DFT results

At the HSE06 (relaxed in HSE06) level, a-InGaZnO4 containing one V_O (cooling rate = 3 K/ps) (168-atom model no. 1) (remark: a learned potential made the glass; not checked against measurements; the RPA puts such levels lower in energy; corrected for the glass's own relaxation) shows an EC − ε(+2/0) with each charge state at its lowest-energy site of -0.21 eV.